We ran r2SCAN+U on MnNbO3 [P-1, #2] (at T = 300 K) and found that its frequency at 50% cumulative lattice thermal conductivity for 100 nm grains is 89 cm⁻¹ and its frequency at 90% cumulative lattice thermal conductivity for 100 nm grains is 249 cm⁻¹.
We ran HSE06 + spin-orbit coupling on holes in MgCdTe2 [Pmc21] and found that its maximum power factor divided by relaxation time at 300 K is 6.2 ×10¹⁰ W/(m K² s), its maximum power factor divided by relaxation time at 600 K is 17 ×10¹⁰ W/(m K² s) and its maximum power factor divided by relaxation time at 900 K is 29 ×10¹⁰ W/(m K² s).
We ran r2SCAN on Na6CeO5 [I4mm] and found that its u_rms,∥c(Na, 298 K) is 0.117 angstrom, its root mean square atomic displacement (Na, ⊥ c, 298 K) is 0.114 angstrom, its u_rms,∥c(Ce, 298 K) is 0.088 angstrom, its root mean square atomic displacement (Ce, ⊥ c, 298 K) is 0.071 angstrom, its u_rms,∥c(O, 298 K) is 0.111 angstrom and its root mean square atomic displacement (O, ⊥ c, 298 K) is 0.108 angstrom.
When n-type conduction in BaYAuTeSe2 [Cmcm, #63] is calculated with HSE06 + spin-orbit coupling, the 900 K Seebeck coefficient when doped to 1e+18 carriers per cubic centimeter is -648 μV K⁻¹, the 900 K Seebeck coefficient when doped to 1e+19 carriers per cubic centimeter is -450 μV K⁻¹, the 900 K Seebeck coefficient when doped to 1e+20 carriers per cubic centimeter is -255 μV K⁻¹ and the 900 K Seebeck coefficient when doped to 1e+21 carriers per cubic centimeter is -90 μV K⁻¹.
We ran r2SCAN on Sr3Mg2Cu2As4 [P-3m1, #164] and found that its high-frequency dielectric constant is 9.79, its ionic dielectric constant is 6.20, its refraction index is 3.13, its double refraction is 0.406, its below-gap reflectance is 0.266 and its high-frequency polarizability α_∞ is 45.9 Å³ per formula unit.
We ran r2SCAN + spin-orbit coupling on mobile holes (h⁺) in AuSn2As3 [Cc, #9] (remark: The undoped crystal's own electrons and holes change the coefficient by 10 μV/K or more up to 10²⁰ per cm³ at 300 K, up to 10²⁰ at 600 K and up to 10²¹ at 900 K, and the second set's often at heavier doping and lower temperature too. Those values, of which some even have their sign reversed, hang on the overlap, and on giving electrons and holes the same relaxation time. r2SCAN can close a real gap. HSE06 gives these bands no gap) and found that its 300 K Seebeck coefficient when doped to 1e+18 carriers per cubic centimeter is -10 μV K⁻¹, its 300 K Seebeck coefficient when doped to 1e+19 carriers per cubic centimeter is -10 μV K⁻¹, its 300 K Seebeck coefficient when doped to 1e+20 carriers per cubic centimeter is -4 μV K⁻¹ and its 300 K Seebeck coefficient when doped to 1e+21 carriers per cubic centimeter is 29 μV K⁻¹.
When GaAl2N3 [Cc] is calculated with r2SCAN (remark: signs depend on the cell's orientation), the piezoelectric stress coefficient e11 is 0.38 C/m2, the piezoelectric stress coefficient e12 is -0.37 C/m2, the piezoelectric stress coefficient e13 is -0.01 C/m2, the piezoelectric stress coefficient e15 is 0.26 C/m2, the piezoelectric stress coefficient e24 is 0.28 C/m2 and the piezoelectric stress coefficient e26 is -0.37 C/m2.
When BaMg3Sn2 [C2/m, #12] (at T = 300 K) is calculated with r2SCAN, the 50% thermal conductivity accumulation frequency is 39 cm⁻¹ and the 90% thermal conductivity accumulation frequency is 79 cm⁻¹.
We ran r2SCAN + spin-orbit coupling on holes in Sr3As2 [Pnma] (remark: The undoped crystal's own electrons and holes change the coefficient by 10 μV/K or more up to 10¹⁸ per cm³ at 900 K, and the second set's often at heavier doping and lower temperature too. Those values hang on the gap, and on giving electrons and holes the same relaxation time. r2SCAN usually makes a gap too narrow. HSE06 gives these bands a gap of 1.38 eV) and found that its maximum PF/τ at 300 K with a Seebeck coefficient of at least 100 μV/K in magnitude is 4.8 ×10¹⁰ W/(m K² s).
When FrK4H5 [C2/m, #12] is calculated with r2SCAN+rVV10, the specific heat at constant volume at 298 K is 0.493 J/g·K.
We ran HSE06 on the Te 3d5/2 photoelectron line of TlSe-type TlInTe2 and found that its E_B referred to the valence-band maximum (VBM) is 569.13 eV.
When InAsO3 [R3m] is calculated with r2SCAN (remark: without LO-TO splitting), the highest optical phonon frequency at Γ is 759 cm⁻¹.
When Sr4CaO5 [I4/m] is calculated with r2SCAN, the Fröhlich polaron coupling constant for holes is 4.50, the hole polaron binding energy is 277 meV, the polaron-renormalized hole effective mass is 5.2 m_0 and the averaged LO-phonon energy E_LO is 58 meV.
We ran r2SCAN+rVV10 on Sn3O4 [P21/c] and found that its vibrational Helmholtz free energy at 50 K is 59 meV/atom, its vibrational Helmholtz free energy at 100 K is 56 meV/atom, its vibrational Helmholtz free energy at 200 K is 44 meV/atom, its vibrational Helmholtz free energy at 298 K is 24 meV/atom, its vibrational Helmholtz free energy at 600 K is -76 meV/atom and its vibrational Helmholtz free energy at 1000 K is -264 meV/atom.
When C4H8BNaO4 [C2/c, #15] is calculated with r2SCAN and r2SCAN+rVV10, the high-frequency dielectric constant is 2.31, the ionic dielectric constant is 1.03, the refraction index is 1.52, the double refraction is 0.092, the below-gap reflectance is 0.043 and the high-frequency polarizability α_∞ is 11.2 Å³ per formula unit.
We ran r2SCAN on KFeS2 [C2/c, #15] (at T = 300 K) and found that its frequency at 50% cumulative lattice thermal conductivity for 100 nm grains is 92 cm⁻¹ and its frequency at 90% cumulative lattice thermal conductivity for 100 nm grains is 227 cm⁻¹.
We ran HSE06 on NaCeP2O7 [Pnma, #62] and found that its high-frequency dielectric constant is 2.72, its refraction index is 1.65, its double refraction is 0.035, its below-gap reflectance is 0.060 and its high-frequency polarizability α_∞ is 12.6 Å³ per formula unit.
We ran r2SCAN on K2AlF5 [P4/mmm] and found that its high-frequency edge of the phonon DOS is 703 cm⁻¹, its highest longitudinal-optic mode frequency at the Brillouin zone centre is 702 cm⁻¹, its mean vibrational frequency is 277 cm⁻¹, its first-moment Debye temperature is 532 K, its widest phononic band gap is 14 cm⁻¹ and its ZPVE is 51.5 meV/atom.
We ran r2SCAN on LaGaTeO6 [P-31c, #163] and found that its conduction-band Fröhlich electron–phonon coupling constant is 2.50, its electron polaron binding energy E_p is 151 meV, its polaron mass for electrons is 0.97 m_0 and its averaged LO-phonon energy E_LO is 58 meV.
We ran r2SCAN on La4Si2O7Se3 [I41/amd] and found that its high-frequency dielectric constant is 5.16, its ionic dielectric constant is 12.8, its refraction index is 2.27, its double refraction is 0.025, its below-gap reflectance is 0.151 and its high-frequency polarizability α_∞ is 38.7 Å³ per formula unit.
We ran r2SCAN on MgSnTeO6 [P321, #150] (at T = 600 K) and found that its third-order force as a percentage of the second-order force for classical thermal displacements is 18, its Γ_4ph as a percentage of Γ_total for heat-carrying phonons is 6 and its coherence contribution to lattice thermal conductivity in percent is 14.
When mobile holes (h⁺) in HfNI [R-3m, #166] is calculated with HSE06 + spin-orbit coupling, the 600 K Seebeck coefficient when doped to 1e+18 carriers per cubic centimeter is 527 μV K⁻¹, the 600 K Seebeck coefficient when doped to 1e+19 carriers per cubic centimeter is 331 μV K⁻¹, the 600 K Seebeck coefficient when doped to 1e+20 carriers per cubic centimeter is 153 μV K⁻¹ and the 600 K Seebeck coefficient when doped to 1e+21 carriers per cubic centimeter is 39 μV K⁻¹.
We ran r2SCAN+rVV10 on RbMgP [P4/nmm, #129] (at T = 300 K) and found that its phononic part of the thermal conductivity is 4.0 W/m-K, its isotope-pure lattice thermal conductivity (LTC) is 4.1 W/m-K, its lattice thermal conductivity κ_L for 100 nm grains is 2.8 W/m-K, its phonon thermal diffusivity is 2.8 mm²/s, its ρc_v is 1.46 MJ/(m³ K) and its heat-capacity-weighted mean anharmonic linewidth relative to frequency (%) is 1.7.
When AcCl3 [P6_3/m, #176] (at T = 600 K) is calculated with r2SCAN+rVV10, the lattice thermal conductivity along the a axis within a single 100 nm grain is 0.84 W/m-K, the lattice thermal conductivity κ_L of an individual 100 nm crystallite along the b axis is 0.84 W/m-K and the c-axis lattice thermal conductivity of a single 100 nm grain is 1.6 W/m-K.
When n-type conduction in alpha-ZrNI is calculated with r2SCAN + spin-orbit coupling, the maximum power factor divided by relaxation time at 300 K is 6.1 ×10¹⁰ W/(m K² s), the maximum power factor divided by relaxation time at 600 K is 12 ×10¹⁰ W/(m K² s) and the maximum power factor divided by relaxation time at 900 K is 17 ×10¹⁰ W/(m K² s).
When Cu2ZnSnS4 [P-42c, #112] is calculated with HSE06 + spin-orbit coupling, the Seebeck coefficient α at 900 K without doping is -384 μV K⁻¹.
We ran r2SCAN on BaBiAsO6 [P312, #149] and found that its mean on-site force constant Φ_ii of Ba is 84 N/m, its mean on-site force constant Φ_ii of Bi is 500 N/m, its mean on-site force constant Φ_ii of As is 489 N/m and its mean on-site force constant Φ_ii of O is 211 N/m.
When Pd3Se4 [Fd-3m, #227] is calculated with r2SCAN, the volume is 20.9 Å³/atom.
When PbS [Pnma, #62] (at T = 300 K) is calculated with r2SCAN+rVV10, the third-order force as a percentage of the second-order force for classical thermal displacements is 23, the Γ_4ph as a percentage of Γ_total for heat-carrying phonons is 10 and the coherence contribution to lattice thermal conductivity in percent is 10.
When n-type conduction in AuCl [I4_1/amd, #141] is calculated with r2SCAN + spin-orbit coupling, the maximum power factor divided by relaxation time at 300 K is 2.7 ×10¹⁰ W/(m K² s), the maximum power factor divided by relaxation time at 600 K is 13 ×10¹⁰ W/(m K² s) and the maximum power factor divided by relaxation time at 900 K is 27 ×10¹⁰ W/(m K² s).
When CuCrTeO6 [P4_2nm, #102] (at T = 600 K) is calculated with r2SCAN, the phononic part of the thermal conductivity is 5.7 W/m-K, the isotope-pure lattice thermal conductivity (LTC) is 5.8 W/m-K, the lattice thermal conductivity κ_L for 100 nm grains is 4.6 W/m-K, the phonon thermal diffusivity is 1.6 mm²/s, the ρc_v is 3.69 MJ/(m³ K) and the heat-capacity-weighted mean anharmonic linewidth relative to frequency (%) is 3.0.
When Ba2MgSbAs [Cmc21] (at 300 K) is calculated with r2SCAN+rVV10, the third-order force as a percentage of the second-order force for classical thermal displacements is 18, the Γ_4ph as a percentage of Γ_total for heat-carrying phonons is 8 and the coherence contribution to lattice thermal conductivity in percent is 6.